{"compound": "Mo2VSi6", "space_group": "C222, orthorhombic", "system": "lattice fixed to that of Ti2VSi6", "method": "r2SCAN", "bulk resistivity at room temperature [μΩ-cm]": 40.6}
{"compound": "Ba2Pt", "space_group": "R-3m, rhombohedral", "method": "r2SCAN", "bulk resistivity at room temperature [μΩ-cm]": 22.3}
{"compound": "Ti2NbV3N6", "space_group": "R3, rhombohedral", "method": "PBEsol", "bulk resistivity at room temperature [μΩ-cm]": 33.1}
{"compound": "GaBNSb", "space_group": "P3m1, trigonal", "system": "biaxially strained by +2.4% in the (0001) plane", "method": "r2SCAN", "bulk resistivity at room temperature [μΩ-cm]": 52.0}
{"compound": "WV2B6", "space_group": "P6/mmm", "method": "PBEsol", "bulk resistivity at room temperature [μΩ-cm]": 18.3}
{"compound": "HfZrCN", "space_group": "Pmma, orthorhombic", "method": "PBEsol", "bulk resistivity at room temperature [μΩ-cm]": 30.0}
{"compound": "LiIrGa2", "space_group": "Fm-3m", "method": "r2SCAN", "bulk resistivity at room temperature [μΩ-cm]": 18.2}
{"compound": "AuPd2Sn", "space_group": "P4/mmm, tetragonal", "method": "PBEsol", "bulk resistivity at room temperature [μΩ-cm]": 30.8}
{"compound": "PdNiCuAl", "space_group": "I-4m2", "method": "r2SCAN", "bulk resistivity at room temperature [μΩ-cm]": 4.3}
{"compound": "Sc2SbTe", "space_group": "R-3m, rhombohedral", "method": "PBEsol", "bulk resistivity at room temperature [μΩ-cm]": 23.8}
{"compound": "ScPd2Ga", "space_group": "P6_3/mmc, hexagonal", "method": "PBEsol", "bulk resistivity at room temperature [μΩ-cm]": 22.9}
{"compound": "CaRu2Ga3", "space_group": "P6/mmm", "method": "PBEsol", "bulk resistivity at room temperature [μΩ-cm]": 46.0}
{"compound": "LaScSe2", "space_group": "R-3m, rhombohedral", "system": "lattice fixed to that of YScSe2", "method": "PBEsol", "bulk resistivity at room temperature [μΩ-cm]": 18.2}
{"compound": "RhZnCu4", "space_group": "F-43m", "method": "PBEsol", "bulk resistivity at room temperature [μΩ-cm]": 13.9}
{"compound": "Zn2MgAl2", "space_group": "I4/mmm", "method": "r2SCAN", "bulk resistivity at room temperature [μΩ-cm]": 8.1}
{"compound": "ZrW2N3", "space_group": "Cm, monoclinic", "method": "PBEsol", "bulk resistivity at room temperature [μΩ-cm]": 39.0}
{"compound": "PtZnAg2", "space_group": "P4mm, tetragonal", "system": "lattice fixed to that of PtAuAg2", "method": "PBEsol", "bulk resistivity at room temperature [μΩ-cm]": 4.7}
{"compound": "AgInSn", "space_group": "Pmc2_1, orthorhombic", "method": "PBEsol", "bulk resistivity at room temperature [μΩ-cm]": 21.4}
{"compound": "HfTa2Mo", "space_group": "P4/mmm", "system": "on the lattice of TiTa2Mo", "method": "r2SCAN", "bulk resistivity at room temperature [μΩ-cm]": 20.0}
{"compound": "TiNb2Pt", "space_group": "P4_2/mmc, tetragonal", "method": "PBEsol", "bulk resistivity at room temperature [μΩ-cm]": 39.2}
{"compound": "Al2In", "space_group": "Pmmn, orthorhombic", "method": "PBEsol", "bulk resistivity at room temperature [μΩ-cm]": 7.8}
{"compound": "palladium", "space_group": "Fm-3m, cubic", "system": "biaxially strained by +1.6% in the (110) plane", "measured": "unstrained Pd (Fm-3m): resistivity = 10.73 μΩ cm (polycrystal, 298 K)", "method": "r2SCAN", "bulk resistivity at room temperature [μΩ-cm]": 9.9}
{"compound": "Zr4V2C3", "space_group": "P31m, trigonal", "system": "lattice fixed to that of Nb4V2C3", "method": "r2SCAN", "bulk resistivity at room temperature [μΩ-cm]": 77.7}
{"compound": "HfCu2In", "space_group": "Fm-3m, cubic", "method": "PBEsol", "remark": "doubtful: two programs disagree under PBEsol", "bulk resistivity at room temperature [μΩ-cm]": 12.8}